Simulation summary

## F-decorated V_N near the interface between SiO2 and the polar GaN surfaces, distance from interface 1 1.3 Å, within GaN, (0001) Ga-face in contact with SiO2
r²SCAN results
remark: one site in one model; the defect moves or rebonds away from this site; includes a wider rearrangement of the stack; a lower state of another sort isn't counted; its rebonding leaves an atom further out short of a bond; not checked against measurements
binding energy with respect to free atomic fluorine (positive if favorable) for a Fermi level at the GaN valence band edge: 3.20 eV
F binding energy relative to the gas-phase atom (positive when bound, EF midway between the VBM and CBM of GaN): 4.38 eV

## Si dangling bond (backed by two O and one Si) with added F near the interface of SiO2 on Si(001) (model 2), at a depth of 0.9 Å in amorphous SiO2 from interface 1
r²SCAN results
remark: one site in one model; the defect moves or rebonds away from this site; the site was built around H, so may be tight; a lower structure may be missing; not checked against measurements
binding energy referenced to a single F atom in vacuum (p-type limit with EF at the Si VBM, positive for exothermic binding): 5.04 eV
F binding energy with respect to the isolated atom, Fermi energy at the centre of the Si band gap (positive if binding is favourable): 5.42 eV
Eb vs. free F atom (EF = EC of Si, positive if bound): 5.79 eV

## an O vacancy with added F near the interface of amorphous ZrO2 on amorphous Al2O3, 0.1 Å into the amorphous Al2O3 from interface 1
HISS results
remark: one site in one model; the defect moves or rebonds away from this site; a lower structure may be missing; includes a wider rearrangement of the stack; not checked against measurements
energy required to remove the F atom to a free neutral atom at fixed defect charge +2: 1.39 eV
binding energy Eb referenced to an isolated F atom, positive for a bound state, for the Fermi level at the valence band maximum of amorphous ZrO2: 2.77 eV
dissociation energy for release of a free F atom, EF at midgap of a-ZrO2: 3.57 eV